crystal & case & theory & remark & ε(+1/0) − E_VBM (monolayer WS₂) [eV] \\
\hline
H interstitial near the amorphous HfO₂/monolayer WS₂ interface & monolayer WS₂, 0.4 Å from interface 1, O CN = 1 at q = +1, Hf CN = 1 at q = -1 & TASK & one site in one model; one charge is only metastable; the same calculation in HSE06 missed its lab check & 3.86 \\